kyanite (Al₂SiO₅)
functional: r2SCAN
electron effective mass m*: 0.42 m0